Simulation summary

Calculations on Y3Sb2S (space group P-3m1) with optB88-vdW yield a calculated VBM–CBM gap of 0.00 eV.
With r²SCAN, we obtain for the MoSiC$_2$ (11$\bar{2}$0) surface (space group R3m, #160) (7.7 Å thick film) a mean distance to the closest neighbouring atom of 1.883 Å, a film thickness measured between the outermost atomic centers of 6.468 Å and a shortest interatomic contact of 1.797 Å.
Calculations on a neutral Hf vacancy (next to 3 S, 1 Se and 2 Te) in Hf4S5Se2Te (space group Cm) (24-atom cell) with r²SCAN+D3(BJ) (remark: doubtful: the average over energy may be far from the value at the Fermi level itself, and can even change the other way) yield a near-Fermi-level density of states (DOS, window half-width ≈ 0.4 eV) of 0.027 states/eV per atom.
With WC, we obtain for the anti-CdCl2-type Y$_2$C (10$\bar{1}$1) surface (6.1 Å thick film) (remark: doubtful: it includes the strain energy of another functional's geometry) a surface energy σ of 1.42 J/m2.